r2SCAN+U+rVV10 run on (11-1) Cu3O4Ti surface (P2/m, monoclinic) finished: ionization energy = 5.0 eV
r2SCAN run on Cu2In3Sn (Fmm2, orthorhombic) finished: magnetic moment = 0.0 μ_B/atom
r2SCAN run on Ho2O12W3 (R-3c, rhombohedral) (remark: 4f moments left out) finished: magnetic moment = 0.0 μ_B/atom
r2SCAN+U run on CoCs15Mo9Na5O40 (P1, triclinic) finished: crystallographic density D_x = 4.28 g cm⁻³, signed distance to the hull of all other phases (positive above) = 30 meV per atom
PBEsol run on ScHfN2 (R-3m), (10-14) surface finished: electron work function = 2.2 eV
r2SCAN run on AlCaLiMg2N4Sr (C2/m, monoclinic) finished: crystallographic density D_x = 3.42 g cm⁻³, E_coh per atom = 4.18 eV/atom
r2SCAN run on AsPSc2 (P4/nmm, tetragonal) finished: V/N = 20 Å³/atom
r2SCAN+rVV10 run on AsCuGa2Ni5Zn (R3m, rhombohedral) finished: magnetic moment = 0.0 μ_B/atom
HSE06 run on BeCdTe2 (P3m1, trigonal) finished: computed band-gap energy = 1.0 eV
r2SCAN run on (101) AlFe3 surface (P4/mmm, tetragonal) finished: electron work function = 4.1 eV
r2SCAN run on Ag2InTh (Fm-3m, cubic) finished: crystallographic density D_x = 10.26 g cm⁻³, signed distance to the hull of all other phases (positive above) = 8 meV per atom, E_coh per atom = 3.77 eV/atom, DOS(E_F) = 0.47 per eV per atom
r2SCAN run on (011) Sn2Zr surface (Fddd, orthorhombic) finished: electron work function = 4.1 eV
r2SCAN+rVV10 run on Cu2Se4SiSr (P3121, trigonal), face: (0 1 2) finished: surface energy of the most stable (012) termination = 0.59 J/m^2
r2SCAN run on (11-23) B6Hf2Lu surface (R-3m, rhombohedral) finished: E_surf = 2.9 J/m^2
r2SCAN run on AcSn3 (R-3m, rhombohedral) finished: magnetic moment = 0.0 μ_B/atom
r2SCAN run on CdMnPd2 (P2/m, monoclinic) finished: magnetic moment = 0.0 μ_B/atom